First-principles data

compound; symmetry; functional; result; expt.
BaCuF₆; P1̄, triclinic; r2SCAN shifted to the HSE06 gap; "refractive index at 34° from [001] at a wavelength of 589 nm 2.02; refractive index for 589 nm light polarised at an angle of 40° to the a-axis 2.19; index of refraction at 39° to the b-axis for a wavelength of 589 nm 2.65"; -
FeMg₄O₅; P1̄, triclinic; r2SCAN+U shifted to the HSE06 gap; "refractive index at 25° from [001] at a wavelength of 589 nm 1.82; refractive index for 589 nm light polarised at an angle of 17° to the a-axis 1.82; index of refraction at 36° to the b-axis for a wavelength of 589 nm 1.83"; -
Ca₂O₆TiV; C2/m, monoclinic; r2SCAN+U shifted to the HSE06 gap; "index of refraction at 38° to the b-axis for a wavelength of 589 nm 2.35; refractive index at 44° from [001] at a wavelength of 589 nm 2.37; refractive index for 589 nm light polarised at an angle of 12° to the a-axis 2.43"; -
CaO₆SrTi₂; Pmc2₁, orthorhombic; r2SCAN shifted to the HSE06 gap; "RI at 589 nm (along a) 2.29; refractive index n along [010] at λ = 589 nm 2.29; refractive index along the c axis at 589 nm 2.26"; -
Ba₃MnO₉Ru₂; P3̄m1, trigonal; r2SCAN+U shifted to the HSE06 gap; "n(E ⊥ c) at 589 nm 3.24; refractive index along the c axis at 589 nm 3.37"; -
O₆Sb₂W; P2₁, monoclinic; r2SCAN shifted to the HSE06 gap; "refractive index n along [010] at λ = 589 nm 2.28; refractive index for 589 nm light polarised at an angle of 26° to the a-axis 2.41; refractive index at 19° from [001] at a wavelength of 589 nm 2.56"; O6Sb2W (tungstibite, P21212): refractive index = 2.285 (single crystal, at 589 nm, least principal value)
Cl₃KTc; C2/c, monoclinic; r2SCAN+rVV10 shifted to the HSE06 gap; "refractive index n along [010] at λ = 589 nm 1.93; refractive index at 42° from [001] at a wavelength of 589 nm 1.97; refractive index for 589 nm light polarised at an angle of 39° to the a-axis 2.21"; -
Ca₂Na₃O₆Pa; C2/m, monoclinic; r2SCAN shifted to the HSE06 gap; "RI (λ = 589 nm, ⊥ ab plane) 1.75; refractive index n along [010] at λ = 589 nm 1.81; RI at 589 nm (along a) 1.82"; -
FeMg₁₄O₁₆V; P4/mmm, tetragonal; r2SCAN+U shifted to the HSE06 gap; "n(E ⊥ c) at 589 nm 1.76; refractive index along the c axis at 589 nm 1.78"; -
NiGeO3; Pmma; r2SCAN+U shifted to the HSE06 gap; "RI at 589 nm (along a) 1.93; refractive index n along [010] at λ = 589 nm 1.97; refractive index along the c axis at 589 nm 1.97"; -
Ag₂Cl₆HgMn; R3, rhombohedral; r2SCAN+U+rVV10 shifted to the HSE06 gap; "n(E ⊥ c) at 589 nm 2.13; refractive index along the c axis at 589 nm 1.95"; -
Br₆CuOs; C2/m, monoclinic; r2SCAN+rVV10 shifted to the HSE06 gap; "refractive index n along [010] at λ = 589 nm 1.82; refractive index at 589 nm normal to the bc plane 3.33; refractive index along the c axis at 589 nm 3.60"; -
C₁₈H₁₆MnN₅O₄; P1̄, triclinic; r2SCAN+rVV10 shifted to the HSE06 gap; "refractive index for 589 nm light polarised at an angle of 58° to the a-axis 1.71; index of refraction at 34° to the b-axis for a wavelength of 589 nm 1.90; refractive index at 42° from [001] at a wavelength of 589 nm 2.09"; -
Ag₂Cl₆Zr; R3̄, rhombohedral; r2SCAN+rVV10 shifted to the HSE06 gap; "n(E ⊥ c) at 589 nm 2.07; refractive index along the c axis at 589 nm 2.05"; -
C16H14BN6Tl; P21; r2SCAN+rVV10 shifted to the HSE06 gap; "refractive index at 25° from [001] at a wavelength of 589 nm 1.90; refractive index n along [010] at λ = 589 nm 1.94; refractive index for 589 nm light polarised at an angle of 16° to the a-axis 1.96"; -
C₁₀H₃₂CoN₆O₁₆S₂; P1̄, triclinic; r2SCAN+U+rVV10 shifted to the HSE06 gap; "index of refraction at 35° to the b-axis for a wavelength of 589 nm 1.51; refractive index for 589 nm light polarised at an angle of 7° to the a-axis 1.70; refractive index at 40° from [001] at a wavelength of 589 nm 1.73"; -
FO₂V; P1, triclinic; r2SCAN shifted to the HSE06 gap; "index of refraction at 48° to the b-axis for a wavelength of 589 nm 1.94; refractive index at 34° from [001] at a wavelength of 589 nm 2.26; refractive index for 589 nm light polarised at an angle of 9° to the a-axis 2.51"; -
Hg₂Mg₃Se₅; I4̄m2, tetragonal; r2SCAN+rVV10 shifted to the HSE06 gap; "n(E ⊥ c) at 589 nm 2.63; refractive index along the c axis at 589 nm 2.76"; -
AlB₂BiO₆; C2, monoclinic; r2SCAN shifted to the HSE06 gap; "refractive index n along [010] at λ = 589 nm 1.70; refractive index at 50° from [001] at a wavelength of 589 nm 1.71; refractive index for 589 nm light polarised at an angle of 34° to the a-axis 1.81"; -
C₆H₁₄CuN₄O₁₂; P1̄, triclinic; r2SCAN+rVV10 shifted to the HSE06 gap; "index of refraction at 29° to the b-axis for a wavelength of 589 nm 1.44; refractive index for 589 nm light polarised at an angle of 34° to the a-axis 1.60; refractive index at 40° from [001] at a wavelength of 589 nm 1.76"; -
BiBrMoO₄; C2/m, monoclinic; r2SCAN shifted to the HSE06 gap + SOC; "refractive index n along [010] at λ = 589 nm 2.17; refractive index along the c axis at 589 nm 2.33; refractive index at 589 nm normal to the bc plane 2.44"; -
O₆Sr₂UZr; P2₁/c, monoclinic; r2SCAN+U shifted to the HSE06 gap; "refractive index at 14° from [001] at a wavelength of 589 nm 2.04; refractive index n along [010] at λ = 589 nm 2.05; refractive index for 589 nm light polarised at an angle of 49° to the a-axis 2.06"; -
Br₂Cu₂O₆Sr₂Te; P2₁/c, monoclinic; r2SCAN shifted to the HSE06 gap; "refractive index for 589 nm light polarised at an angle of 21° to the a-axis 1.80; refractive index at 26° from [001] at a wavelength of 589 nm 1.86; refractive index n along [010] at λ = 589 nm 1.96"; -
CoLaO₆Se; P312, trigonal; r2SCAN+U shifted to the HSE06 gap; "n(E ⊥ c) at 589 nm 2.11; refractive index along the c axis at 589 nm 2.04"; -
Br₆PbRbSb; P312, trigonal; r2SCAN+rVV10 shifted to the HSE06 gap; "n(E ⊥ c) at 589 nm 2.18; refractive index along the c axis at 589 nm 2.15"; -
C₁₆H₁₈O₄; P2₁/c, monoclinic; r2SCAN+rVV10 shifted to the HSE06 gap; "refractive index at 14° from [001] at a wavelength of 589 nm 1.67; refractive index n along [010] at λ = 589 nm 1.72; refractive index for 589 nm light polarised at an angle of 21° to the a-axis 1.93"; -
CaVF6; C2/m; r2SCAN+U shifted to the HSE06 gap; "refractive index for 589 nm light polarised at an angle of 16° to the a-axis 1.48; refractive index at 19° from [001] at a wavelength of 589 nm 1.50; refractive index n along [010] at λ = 589 nm 1.50"; -
Na₃O₇Si₂Tm; P6₃, hexagonal; r2SCAN shifted to the HSE06 gap; "n(E ⊥ c) at 589 nm 1.59; refractive index along the c axis at 589 nm 1.60"; -
PS₄Tl₃; Pnma, orthorhombic; r2SCAN+rVV10 shifted to the HSE06 gap; "RI at 589 nm (along a) 2.81; refractive index n along [010] at λ = 589 nm 2.82; refractive index along the c axis at 589 nm 2.81"; -
HgLaRbTe₃; Cmcm, orthorhombic; r2SCAN+rVV10 shifted to the HSE06 gap; "RI at 589 nm (along a) 3.10; refractive index n along [010] at λ = 589 nm 2.96; refractive index along the c axis at 589 nm 3.22"; -
BiF₈H₂Rb; P1̄, triclinic; r2SCAN+rVV10 shifted to the HSE06 gap; "refractive index for 589 nm light polarised at an angle of 41° to the a-axis 1.46; refractive index at 41° from [001] at a wavelength of 589 nm 1.48; index of refraction at 43° to the b-axis for a wavelength of 589 nm 1.51"; -
Ba₂NdO₆Sb; R3̄, rhombohedral; r2SCAN shifted to the HSE06 gap; "n(E ⊥ c) at 589 nm 1.98; refractive index along the c axis at 589 nm 1.96"; -